Simulation summary

Compound & Symmetry & System & Theory & Result \\
\hline
Pd5SnGe & P4/mmm & neutral Pd vacancy (11-fold site), 28-atom cell, from the pure elements & GGA-PBEsol & formation energy 1.51 eV \\
orthorhombic Sr2Mg5In3 & C222, no. 21 & europium at the strontium position (Eu_{Sr}), 1 in 6 & GGA-PBEsol & density of states within about 0.4 eV of the Fermi level 0.655 states/eV per atom; spin polarisation near the Fermi level 29.60 %; net spin moment of the cell 7.031 μB; largest spin moment on one atom 6.903 μB \\
LaYPdCu & F-43m & Ni substituting for Cu, 1 in 8 & GGA-PBEsol & density of states within about 0.4 eV of the Fermi level 0.788 states/eV per atom \\
SmCoSi3 & Fmm2 & neutral cobalt on the samarium site, 30-atom cell, from the pure elements & GGA-PBEsol & formation energy 4.01 eV \\